First-principles data

titanite-type CaAlTaO₅, substitutional Hg on the Al site, sublattice concentration 1/4
functional: HSE06
calculated widest gap near the Fermi level: 3.356 eV
calculated gap between filled and empty levels: 0.955 eV
net spin moment of the cell: 1 μB
largest spin moment on one atom: 0.318 μB

AsOF in Cc, #9
functional: HSEsol
calculated widest gap near the Fermi level: 5.439 eV
calculated gap between filled and empty levels: 5.439 eV

Y2MnS4 in Cmc21, As substituting for S (site 4 of 4), 1 in 16
functional: HISS
remark: not the ground state
calculated widest gap near the Fermi level: 1.067 eV
calculated gap between filled and empty levels: 1.067 eV
net spin moment of the cell: 19 μB
largest spin moment on one atom: 4.593 μB

Cd₂GeAs₄ in Pnma, #62, substitutional Al on the Ge site, sublattice concentration 1/4
functional: HSE06
calculated widest gap near the Fermi level: 0.652 eV
calculated gap between filled and empty levels: 0.000 eV

VOF₂ in Pnn2, #34
functional: HSE06
remark: doubtful
calculated widest gap near the Fermi level: 3.414 eV

BiNbO₄ in I4₁/a, #88, neutral Nb monovacancy, 24-atom supercell
functional: PBEsol
calculated widest gap near the Fermi level: 1.284 eV
calculated gap between filled and empty levels: 0.000 eV
measured: undoped BiNbO4 (phase not stated): band gap 3.5 eV

YSeF in P2₁/m, #11, substitutional P on the Se site (site 4 of 4), sublattice concentration 1/16
functional: HSE06
remark: doubtful: the run may have ended in a false, metastable or unconverged electronic or spin state
calculated widest gap near the Fermi level: 2.331 eV
calculated gap between filled and empty levels: 0.000 eV

LiBaBO₃ in P2₁/c, #14, substitutional Ga on the B site, sublattice concentration 1/8
functional: HSE06
calculated widest gap near the Fermi level: 5.975 eV
calculated gap between filled and empty levels: 5.975 eV